Q: What does optB88-vdW give for ruthenium on the tin site in fluorite-type PtSn2 (1 in 16)?
A: The electronic density of states near the Fermi level (within about 0.4 eV) is 0.497 states/eV per atom.

Q: What does TM give for Ga6NTa10 [P-31m] (remark: doubtful: the average over energy may be far from the value at the Fermi level itself, and can even change the other way)?
A: The electronic density of states near the Fermi level (within about 0.4 eV) is 0.399 states/eV per atom.

Task: estimate the HISS result for CoHf3Sb2Zr3 [P-62m].
Answer: electronic density of states near the Fermi level (within about 0.4 eV) 0.476 states/eV per atom

Task: estimate the N12 result for neutral antisite germanium on the tin sublattice (site 1 of 6) in Ge3SiSn3 [P1] (42-atom cell) (remark: doubtful).
Answer: electronic density of states near the Fermi level (within about 0.4 eV) 0.103 states/eV per atom

Q: What does DFT (LDA) give for PdZn7 [Fm-3m]?
A: The electronic density of states near the Fermi level (within about 0.4 eV) is 0.256 states/eV per atom.

Q: What does DFT (r2SCAN) give for Y3Sc3AsS5 [Cm]?
A: The electronic density of states near the Fermi level (within about 0.4 eV) is 0.460 states/eV per atom, the Voigt–Reuss–Hill shear modulus is 54.13 GPa, the Hill-averaged Young's modulus is 136.8 GPa, the energy of mixing ΔE_mix (reference states: Sc6AsS5 and Y6AsS5, both in space group C2/m) is 22.03 meV per atom, the Poisson's ratio from the Hill-averaged bulk and shear moduli is 0.264 and the aggregate compressional wave velocity VP is 6.187 km s⁻¹.

Task: estimate the DFT (r2SCAN) result for neutral antisite hafnium on the titanium sublattice (site 1 of 4) in HfN6Ti4Zr [P3m1] (48-atom cell).
Answer: electronic density of states near the Fermi level (within about 0.4 eV) 0.387 states/eV per atom

Q: What does HSE12s+SOC give for a neutral Si vacancy (next to 5 Si, 4 Ti and 1 W) in Ti3WSi8 [C222] (24-atom cell)?
A: The electronic density of states near the Fermi level (within about 0.4 eV) is 0.288 states/eV per atom.

Q: What does r2SCAN-L give for a neutral silicon monovacancy (site 3 of 3) in C5Si3TiW [P3m1] (40-atom cell)?
A: The electronic density of states near the Fermi level (within about 0.4 eV) is 0.283 states/eV per atom.

Task: estimate the r2SCAN+rVV10 result for zinc on the cobalt site in Co2GeMn [Fm-3m] (1 in 16).
Answer: electronic density of states near the Fermi level (within about 0.4 eV) 0.323 states/eV per atom, near-EF spin polarization 46.15 %, M_tot per cell 42.98 μB and largest local magnetic moment (spin contribution) 3.354 μB

Task: estimate the hybrid DFT (HSE06) result for Li substituting for Al in Pt2CuAl [P4/mmm] (12.5% Li).
Answer: electronic density of states near the Fermi level (within about 0.4 eV) 0.182 states/eV per atom

Task: estimate the SCAN+rVV10 result for sulfur on the phosphorus site in Ca5P2Sb [Fmmm] (1 in 8).
Answer: electronic density of states near the Fermi level (within about 0.4 eV) 0.271 states/eV per atom

Q: What does v2-sregTM give for SrRuSi3 [I4mm]?
A: The electronic density of states near the Fermi level (within about 0.4 eV) is 0.489 states/eV per atom.

Q: What does DFT (r2SCAN) give for MnPd3S4 [P42/m]?
A: The electronic density of states near the Fermi level (within about 0.4 eV) is 0.320 states/eV per atom, the near-EF spin polarization is 32.33 % and the largest local magnetic moment (spin contribution) is 4.213 μB.

Task: estimate the DFT (PBEsol) result for titanium on the vanadium site (next to 8 V) in RhV8 [I4/mmm] (1 in 24).
Answer: electronic density of states near the Fermi level (within about 0.4 eV) 1.141 states/eV per atom

Task: estimate the DFT (PBEsol) result for neutral boron in an interstitial position in Ca6InO8 [Fm-3m] (30-atom cell) (remark: doubtful: the average over energy may be far from the value at the Fermi level itself, and can even change the other way).
Answer: electronic density of states near the Fermi level (within about 0.4 eV) 0.085 states/eV per atom